r²SCAN+rVV10 with HSE06 band edges gives Liᵢ in ordered GeSe₀.₇₅S₀.₂₅ [P1̄, No. 2] (an ordered alloy) (remark: a lower state may be missing) a q_max (stable charge states) of 1 e and a lowest thermodynamically stable charge state of 0.00 e.

r²SCAN gives an H atom (neighbours In at 1.73 Å (which has 4 O); nearest O at 2.27 and 2.79 Å) at an O vacancy with one H 4.3 Å away (charge +1; as H on metal; the missing O was bonded to 3 Ga and 1 Zn; the metals nearest to the vacant site are Ga at 2.1 Å, Zn at 2.2 Å, Ga at 2.4 Å, Ga at 2.5 Å and Ga at 3.1 Å) in InGaZnO₄ in a low-density amorphous state at 5.53 g/cm³ (remark: such values missed their lab check, which had only other elements; a learned potential made the glass; the structure isn't a minimum in HSE06) a ²H quadrupolar coupling constant (C_Q) of 0.053 MHz and an asymmetry parameter η of the electric field gradient tensor of 0.05.

PBEsol ΔSCF on r²SCAN+rVV10 geometries gives a surface O atom (bonded to 3 La, and to Si of the adsorbate; 0.5 Å above the adsorbate-free surface's top heavy atom) beside reacted SiH2Cl2 (split into ClH2Si (on La and O) and Cl (on La)) on bare hexagonal La2O3(0001) (coverage 0.83 per nm²) (remark: its lab check passed, but had no case like this; the substrate's O line converged slowly; other products may be lower; a little less sure, as it converged slowly) an O 1s CLS relative to the substrate component of 2.15 eV.

r²SCAN+rVV10 gives the band of the bend of CH bonded to two C and Pt (mixed with the rock of CH3 bonded to Pt; the 6th highest in wavenumber of 6 such; 3 modes per cell) at the reacting site after the step Pt(MeCp)Me3 → C9H15Pt* + H* (Pt(MeCp)Me3 dissociates at a C-H bond of the ring's methyl) on p(2×2)-O on Ir(111) at a quarter monolayer in fcc hollows (1.0 nm² cell) (remark: the product may have lower forms) a contrib. of named motion to band of 65 %.

DD-PBE0 on HSE06 geometries predicts that a nearest-neighbor C_{O}–Zr_{Hf} pair in o-HfO₂ [Pca2₁, No. 29] (charge -1, spin 1/2, on the O site with 4 Hf at a mean 2.18 Å, about C1 symmetry, nucleus: O with 3 Hf at 2.14 to 2.22 Å and 1 Zr at 2.27 Å, 2.53 Å from the atom with the most spin) (remark: this charge is never the stable one; the electron may be partly the host's own) has a ¹⁷O isotropic hyperfine coupling constant of -24.4 MHz, an anisotropic ¹⁷O hyperfine coupling constant b (A∥ = a + 2b) of -8.97 MHz, a ¹⁷O nuclear quadrupole coupling e²Qq/h of 1.07 MHz and a site spin magnetisation (Voronoi-cell integration) of 0.059 electrons.

DD-r²SCAN gives Fe_{Zr} in monoclinic ZrO₂ (net spin 4 μB at charge 0 and 5 μB at charge -1) (remark: the spin is unsure; such values missed their lab check) a vertical photoluminescence energy for electron capture at charge 0 of 3.83 eV and a vertical optical ionization energy, electron to the conduction band, initial charge state -1 of 5.89 eV.

r²SCAN+rVV10 predicts that antipolar orthorhombic (Pbca) Hf0.5Zr0.5O2 with Ba on 3.12% of the cation sites and compensating vacancies on 1.56% of the O sites (clamped to the polar phase's (001) plane at +1% biaxial strain, in its own lowest orientation, one quasi-random Zr16Hf15BaO63 cell) has an O effective coordination number of 3.3 and an average bond length lav of O of 2.140 Å.

ωB97X-D3(BJ) predicts that gaseous Ni(SiCl3)Cp (remark: a ground state's spin is unsure) has a μ of 5.58 D.

HSE06 on r²SCAN geometries gives an In atom (bonded to 6 O; 4.00 Å from the defect) at an O vacancy holding one H (charge +1; as H on metal; the missing O was bonded to 2 In and 2 Zn; nearest metals Zn at 1.9 Å, In at 2.1 Å, In at 2.2 Å, Zn at 2.7 Å and Zn at 3.4 Å) in amorphous ternary oxide containing indium and zinc in a mole ratio of 1 to 2 (remark: such values missed their lab check, which had only other elements; a learned potential made the glass; includes a lasting rearrangement of the glass) a ¹¹⁵In NMR quadrupolar coupling parameter C_Q of 306 MHz.

harmonic transition-state theory on optB88-vdW//rev-vdW-DF2 gives the reaction Zr(CH3O)(MeCp)2(CH2)* → Zr(CH3O)(MeCp)2* + CH2* on Al-terminated D023-ZrAl3(110) (remark: the same calculation in rev-vdW-DF2 missed its lab check on barriers; no saddle, and the path may rise further) a log10 kf(200 °C) in s⁻¹ of 2.0, a log10 kf(300 °C) in s⁻¹ of 4.0, a log10 kf(400 °C) in s⁻¹ of 5.4 and a log₁₀(k_−1/s⁻¹), reverse step, per site with θ = 1 for each reacting adsorbate, T = 300 °C of 0.9.

HSE06 + one-dimensional multiphonon theory gives W_{Si} in 3C-SiC [F4̄3m, No. 216] (net spin 1 μB at charge +1 and 2 μB at charge 0) (remark: other routes probably dominate; such values missed their lab check badly, and real capture can be far faster) a σn(T = 300 K) for direct multiphonon capture of an electron at a defect of charge +1 of 3e-19 cm², a σn(T = 150 K) for direct multiphonon capture of an electron at a defect of charge +1 of 5.9e-19 cm², a σn(T = 450 K) for direct multiphonon capture of an electron at a defect of charge +1 of 2.1e-19 cm², a nonradiative electron capture coefficient at 300 K, direct multiphonon emission, for a center initially in charge state +1 of 6.2e-12 cm³/s and a thermal activation energy of σn near 300 K, electron capture at q = +1 of -0.02 eV.

r²SCAN predicts that a Ga atom (bonded to 4 O; 2.99 Å from the defect) at interstitial H (charge -1; as a hydroxyl; nearest metals Zn at 2.4 Å, Zn at 2.4 Å, Ga at 2.8 Å, In at 2.9 Å and Ga at 3.0 Å) in amorphous In-Ga-Zn-O (In:Ga:Zn = 2:1:1) (remark: such values missed their lab check; a learned potential made the glass; it may ionize in a larger cell; metals trap two of the electrons, and in HSE06 such forms are almost never as stable as charge +1) has a NQCC C_Q for Ga-71 of 22.1 MHz and an asymmetry parameter η of the electric field gradient tensor of 0.86.

ωB97M-V/SMD//B3LYP-D4 predicts that the wet-etch step in which HCl(aq) cleaves the Ga-O bond of Ga(OH)₂(H₂O)-OIn(OH)₂(H₂O) (a cluster standing in for IGZO, ITO or another oxide of In, Ga, Zn or Sn) (3 further explicit waters, etchant at 1 mol/L, its parts already together, a path on which the metal first binds the new group) (remark: this method missed its lab check; includes the metal's uptake of water; the metal may hold too few waters; forms with a further bridge, which can be much lower, were left out) has an intermediate free energy referenced to the free reactants (bond not yet broken, entering group other than water bonded to the metal, 25 °C) of -88.5 kJ mol⁻¹ and a ΔG of the product complex vs. separated reactants (25 °C) of -76.7 kJ mol⁻¹.

r²SCAN gives a nearest-neighbor B_{Ga}–Liᵢ pair in wurtzite GaN [P6₃mc, No. 186] (charge +1, Cs symmetry, local vibrational mode: the 4th highest of 9, mostly of atoms other than the defect's Li and B, in a phonon gap) a mode kinetic energy fraction on N at 1.67 Å from the defect's B of 0.36, a mode kinetic energy fraction on N at 1.69 Å from the defect's B of 0.30, a fraction of the mode's kinetic energy localized on the defect's B atom of 0.07, a mode kinetic energy fraction on N at 1.58 Å from the defect's B of 0.06, a mode kinetic energy fraction on N at 1.79 Å from the defect's B of 0.04 and a mode kinetic energy fraction on N at 2.04 Å from the defect's Li of 0.03.

LAK on r²SCAN geometries gives an O atom (bonded to 3 In and 1 Zn; 3.71 Å from the defect) at an O vacancy holding one H (charge +1; as H on metal; the missing O was bonded to 3 In and 1 Zn; nearest metals In at 2.0 Å, Zn at 2.2 Å, In at 2.2 Å, In at 2.7 Å and Zn at 3.3 Å) in amorphous ternary oxide containing indium and zinc in a mole ratio of 2 to 1 (remark: such values missed their lab check; a learned potential made the glass) a ¹⁷O QCC (C_Q) of 3.02 MHz.

r²SCAN-D4//ωB97X-D3(BJ) gives the gas-phase protolysis Sc(Me-amd)Cp2 + CH3OH → Sc(CH3O)Cp2 + HMe-amd (HMe-amd: N,N'-dimethylacetamidine, Me-amd: N,N'-dimethylacetamidinate) (remark: the same calculation in ωB97M-V missed its lab check on transition metals' reaction enthalpies) an enthalpy change of the reaction at 298 K of 29.7 kJ mol⁻¹.

LAK with a full core hole on r²SCAN geometries gives an O atom (of a hydroxyl; neighbours Ga at 1.90 Å (which has 4 O), Ga at 1.95 Å (5 O); H at 1.002 Å; 1.0 Å from the defect) at interstitial H (charge +1; as a hydroxyl; nearest metals Ga at 2.2 Å, Ga at 2.4 Å, Ga at 2.5 Å, In at 2.9 Å and Ga at 3.3 Å) in amorphous ternary oxide containing indium and gallium in a mole ratio of 1 to 2 (remark: such values missed their lab check; a learned potential made the glass) a defect-induced shift of the same atom's O K-edge onset of 1.47 eV and an O K-edge XANES centroid shift (same atom, with defect minus without) of 0.71 eV.

r²SCAN+rVV10 on rescaled rev-vdW-DF2 geometries gives Nb in place of one Ta atom 4.2 Å below the Si-terminated TaSi2(10-12) surface (remark: the same calculation in rev-vdW-DF2 missed its lab check on pure metals) a formation energy of substitutional Nb on the Ta site (referenced to the elemental solids) of -0.23 eV.

HSE06-D3(BJ)//r²SCAN+rVV10 with a ωB97M-V cluster correction gives the reaction O-Y(C5H5)2* + H2O → O-Y(C5H5)(OH)* + CpH (co-reactant's ligand exchange; following O-H* + YCp3 → O-Y(C5H5)2* + CpH; the grafted Y is bonded to one O and one OH of the surface) on α-cristobalite SiO₂(101) with a single-silanol density of 4.9 nm⁻² (1.63 nm² cell) (remark: r2SCAN+rVV10 missed its lab check on barriers) a barrier height ΔE‡ referenced to the adsorbed reactant state of 1.28 eV, a transition state energy ETS referenced to the non-interacting reactants of 0.26 eV and a reverse barrier height measured from the adsorbed product state of 0.49 eV.

HSE06//r²SCAN+rVV10 gives the removal of one surface atom as AlCl3(g) on AlN(0001) surface precovered with 3/4 ML NH₂ and 1/4 ML NH₃ atop Al, with 4.0 HCl per nm² then adsorbed (1.00 nm² cell) (remark: not checked against measurements; an upper bound; the polar slab has an unscreened field) an E_removal (easiest site found, any ligands from the surface) of 6.39 eV.

ωB97X-D3(BJ) gives the pre-reaction complex of the gas-phase oxidative addition RhCl(CO) + SiHCl₃ → RhH(SiCl₃)Cl(CO) (triplet) a ΔS with respect to the free reactants at 298 K and 1 bar of -146.6 J/(mol K), an internuclear distance R(Rh–Cl) of the additional bond between the two reactant fragments of 2.75 Å, a bond order (Mayer) of the additional Rh···Cl bonding interaction between the reactants of 0.23, a sum of Hirshfeld charges on the atoms of the first reactant of -0.15 e and an α minus β electron population on the first reactant's atoms of 1.87.

HISS predicts that an O vacancy near the interface of SiO2 on Si(111) (2.4 Å into the amorphous SiO2 from interface 1, at a site bonded to 2 Si, Fermi level at the VBM of Si, against O2 molecules) (remark: one site in one model; its rebonding leaves an atom further out short of a bond; not checked against measurements) has a formation energy of the defect with charge q = +2 of 6.08 eV.

HSE06 ΔSCF on r²SCAN geometries gives a metal with a share of the trapped electrons at interstitial H (charge -1; with two electrons trapped on metals) in amorphous ternary oxide containing indium and gallium in a mole ratio of 1 to 1 (remark: not checked against measurements; a learned potential made the glass; without the cell's charged background, about 0.2 eV higher per unit of positive charge; some sites may ionize in a larger cell; some sites aren't minima in HSE06; most sites include a lasting rearrangement of the glass; most sites are probably less stable than at charge +1) a mean In 3d core-level binding-energy shift over 47 In sites (relative to the In mean in the defect-free film) of -0.48 eV, a min. ΔBE(In 3d) (47 In sites, vs. mean In BE of the defect-free film) of -1.12 eV, an In 3d core-level shift (CLS) from the mean In 3d BE of the defect-free film, maximum across the 47 sites that are In of 0.09 eV, a ΔEB(In 3d) relative to the In average in the defect-free film (mean of the 8 sites coordinated to 3 O) of -0.65 eV, a ΔEB(In 3d) relative to the In average in the defect-free film (mean of the 26 sites coordinated to 4 O) of -0.41 eV and a ΔEB(In 3d) relative to the In average in the defect-free film (mean of the 11 sites coordinated to 5 O) of -0.50 eV.

r²SCAN gives a Ga atom (bonded to 5 O; to 6 O without the defect; 3.87 Å from the defect) at an O vacancy holding two H (charge +2; as one H on metal and a hydroxyl; the missing O was bonded to 3 Ga; nearest metals Ga at 1.8 Å, Ga at 1.8 Å, Ga at 2.5 Å, Ga at 3.3 Å and Ga at 3.4 Å) in amorphous ternary oxide containing gallium and zinc in a mole ratio of 5 to 1 (remark: such values missed their lab check; a learned potential made the glass) a NQCC C_Q for Ga-71 of 25.5 MHz and an asymmetry parameter η of the electric field gradient tensor of 0.72.

GGA-PBEsol predicts that polar orthorhombic (Pca21) Hf0.5Zr0.5O2 with Ti on 12.5% of the cation sites ((001) film at 0% biaxial strain, one quasi-random Hf14Zr14Ti4O64 cell, uniform polarization reversal with oxygen crossing the cation planes, through Pbcm) (remark: the same calculation in r2SCAN+rVV10 missed its lab check; real films switch at far lower fields) has an Ec,int from the path's maximum slope, forward direction of 14.2 MV/cm and an Ec,int from the path's maximum slope, backward direction of 14.3 MV/cm.

r²SCAN+rVV10 gives the band of the Ge-B stretch of BH2 bonded to Ge and Si (mixed with the bend of SiH bonded to B and two Si; skeletal bend at SiH bonded to B and two Si; the lower in wavenumber of 2 such; one mode per cell) at the reacting site after the step BH3(g) → BH2* + H* (at the two atoms of one dimer (bare Si and bare Ge)) on Si (001) (2×1 phase, H-capped elsewhere) (2.4 nm² cell) (remark: other bonds also changed, which the equation doesn't show; the product may have lower forms) a band position (harmonic approximation) of 536 1/cm.

PBE0-D3(BJ)/SMD//B3LYP-D4 gives the aqueous cleavage of the Ge-Si bond of GeH(SiH3)2-SiH3 (a cluster model of SiGe) by OH⁻ with N(CH3)4⁺ (3 further explicit waters, etchant at 1 mol/L, its parts already together, an alternative to the lowest path found, associative path) (remark: this method missed its lab check; the vibrations don't confirm a saddle; ωB97M-V's barriers for Ge and SiGe are far above those from measured etch rates) an activation free energy at 25 °C (largest rise from the reactants or any earlier minimum) of 115.9 kJ mol⁻¹.

r²SCAN molecular dynamics predicts that one impact of a neutral 25 eV Ar atom on β-Si₃N₄(0001) with 6.0 NH₂/nm² and 6.0 NH/nm², then 5.3 HCl/nm² added (incident along the normal, on a line that passes 1.56 Å from Cl 2.5 Å above the top and 0.60 Å from H 0.7 Å above the top, slab at 0 K) (remark: one trajectory, not a mean) has an end-of-run kinetic energy of the non-escaping atoms at t = 508 fs of 4.18 eV, a final ΔE_pot (t = 508 fs) of 8.36 eV and an energy dissipated by the damping representing the surrounding solid by the end of the 508 fs run of 11.53 eV.

r²SCAN+rVV10 gives a single Bi adatom on the Au(100) surface (remark: this method missed its lab check on metal adatoms) an adatom binding energy relative to the free atom (negative = bound) of -3.466 eV.

r²SCAN on r²SCAN+rVV10 geometries gives a surface Pd atom (bonded to 9 Pd, and to N of the adsorbate; 0.1 Å above the adsorbate-free surface's top heavy atom; one of 4 alike) beside the adsorbed product of the step N2H4 → NH2* + NH2* (N2H4 dissociates at its N-N bond) on bare Pd(111) (coverage 0.95 per nm²) (remark: the product may have lower forms) a Bader atomic charge q(Pd) in the electronic ground state of 0.14 e and a Bader charge of Pd with the core hole (hole charge included) of 0.28 e.

RPBE//rev-vdW-DF2 gives the elementary step SiH₃CH₃(ads) → SiH₂CH₃(ads) + H(ads) on CsCl-structured RuSi(110) terminated by both Ru and Si, at a trimethylenemethane precoverage of 2.1 nm⁻² (0.97 nm² cell, tmm: trimethylenemethane) a reverse reaction barrier with respect to separately adsorbed products of 0.72 eV, a transition-state energy referenced to the vapour-phase reactant of -0.01 eV and a coverage-induced shift of the transition-state energy from its clean-surface value, both relative to the gas phase of 0.47 eV.

GGA-PBEsol gives Ba,Nb-codoped polar orthorhombic ZrO₂ (Pca2₁) with 6.25% Ba and 12.5% Nb on the cation sites (stress-free, one quasi-random Zr26Nb4Ba2O64 cell, single domain, axis 1 the long one and 3 along the polarization as counted from fluorite) (remark: not checked against measurements) a stiffness matrix element C11 of 292 GPa, a stiffness matrix element C22 of 312 GPa, a stiffness matrix element C33 of 303 GPa, a stiffness matrix element C23 of 105 GPa, a stiffness matrix element C13 of 88 GPa and a stiffness matrix element C12 of 115 GPa.